When MnSbTe4 (C2/m, No. 12) is calculated with r²SCAN+rVV10, the worst-axis resistivity scaling figure of merit ρ0 × λ is 23.2 ×10⁻¹⁶ Ω m² and the spin polarization P of the electric current is 33 %.

We ran r2SCAN meta-GGA on LaCo2Sb2 (P4/nmm, No. 129) and found that its worst-axis resistivity scaling figure of merit ρ0 × λ is 28.4 ×10⁻¹⁶ Ω m² and its spin polarization P of the electric current is 32 %.

We ran r2SCAN meta-GGA on CoGa2Al6 (P-62m, No. 189) and found that its worst-axis resistivity scaling figure of merit ρ0 × λ is 20.3 ×10⁻¹⁶ Ω m².

We ran r2SCAN meta-GGA on CaRh6Si3As (P-6m2, No. 187) and found that its worst-axis resistivity scaling figure of merit ρ0 × λ is 21.0 ×10⁻¹⁶ Ω m².

We ran r2SCAN meta-GGA on ZrMn6Ge5Sb (P-6m2, No. 187) and found that its worst-axis resistivity scaling figure of merit ρ0 × λ is 56.6 ×10⁻¹⁶ Ω m².

When SrIrSn2 (P21/m, No. 11) is calculated with r2SCAN meta-GGA, the worst-axis resistivity scaling figure of merit ρ0 × λ is 27.2 ×10⁻¹⁶ Ω m².

We ran r2SCAN meta-GGA on HfNiB3 (Cmcm, No. 63) and found that its worst-axis resistivity scaling figure of merit ρ0 × λ is 37.4 ×10⁻¹⁶ Ω m².

We ran r2SCAN meta-GGA on Mo2CrSi (P42/mmc, No. 131) and found that its worst-axis resistivity scaling figure of merit ρ0 × λ is 11.8 ×10⁻¹⁶ Ω m².

When Zn7Ga3 (C2/m, No. 12) is calculated with r2SCAN meta-GGA, the worst-axis resistivity scaling figure of merit ρ0 × λ is 15.5 ×10⁻¹⁶ Ω m².

When TlNiAtO6 (P312, No. 149) is calculated with r²SCAN+U, the worst-axis resistivity scaling figure of merit ρ0 × λ is 114 ×10⁻¹⁶ Ω m² and the spin polarization P of the electric current is 26 %.

We ran r2SCAN meta-GGA on MnPd4Sb (C2/m, No. 12) and found that its worst-axis resistivity scaling figure of merit ρ0 × λ is 15.7 ×10⁻¹⁶ Ω m² and its spin polarization P of the electric current is 18 %.

We ran r2SCAN meta-GGA on Y8C3OS4 (R-3m) and found that its worst-axis resistivity scaling figure of merit ρ0 × λ is 24.9 ×10⁻¹⁶ Ω m².

We ran r2SCAN meta-GGA on RhIrGe2 (P21/m, No. 11) and found that its worst-axis resistivity scaling figure of merit ρ0 × λ is 25.9 ×10⁻¹⁶ Ω m².

We ran r2SCAN meta-GGA on ZrNi2Pd (P4/mmm, No. 123) and found that its worst-axis resistivity scaling figure of merit ρ0 × λ is 66.9 ×10⁻¹⁶ Ω m².

When Ta6Nb5Ir (Immm, No. 71) is calculated with r2SCAN meta-GGA, the worst-axis resistivity scaling figure of merit ρ0 × λ is 10.3 ×10⁻¹⁶ Ω m².

We ran r2SCAN meta-GGA on Zr3TaFe8 (R3m, No. 160) and found that its worst-axis resistivity scaling figure of merit ρ0 × λ is 16.4 ×10⁻¹⁶ Ω m² and its spin polarization P of the electric current is 9 %.

When TiNbB2 (Amm2, No. 38) is calculated with r2SCAN meta-GGA, the worst-axis resistivity scaling figure of merit ρ0 × λ is 19.0 ×10⁻¹⁶ Ω m².

We ran r2SCAN meta-GGA on Zr3TiN (C2/m) and found that its worst-axis resistivity scaling figure of merit ρ0 × λ is 47.5 ×10⁻¹⁶ Ω m².

When Hf3CoAl3Si2 (P-62m, No. 189) is calculated with r2SCAN meta-GGA, the worst-axis resistivity scaling figure of merit ρ0 × λ is 22.9 ×10⁻¹⁶ Ω m² and the spin polarization P of the electric current is -13 %.

When HfPd5 (C2/m) is calculated with r2SCAN meta-GGA, the worst-axis resistivity scaling figure of merit ρ0 × λ is 22.2 ×10⁻¹⁶ Ω m².

We ran r2SCAN meta-GGA on CoNi (Cm, No. 8) and found that its worst-axis resistivity scaling figure of merit ρ0 × λ is 9.44 ×10⁻¹⁶ Ω m² and its spin polarization P of the electric current is 67 %.

We ran r2SCAN meta-GGA on NbCo8 (I4/mmm, No. 139) and found that its worst-axis resistivity scaling figure of merit ρ0 × λ is 13.1 ×10⁻¹⁶ Ω m² and its spin polarization P of the electric current is -12 %.

When Ca4Ga2Si5 (P2/m, No. 10) is calculated with r2SCAN meta-GGA, the worst-axis resistivity scaling figure of merit ρ0 × λ is 33.9 ×10⁻¹⁶ Ω m².

We ran r2SCAN meta-GGA on Rb6PaO6 (R-3, No. 148) and found that its worst-axis resistivity scaling figure of merit ρ0 × λ is 99.8 ×10⁻¹⁶ Ω m² and its spin polarization P of the electric current is -100 %.